CdHg2SSeTe [Imm2]
functional: r²SCAN
formation energy referenced to the Imm2 phases of Cd3SSeTe and Hg3SSeTe: -17.04 meV per atom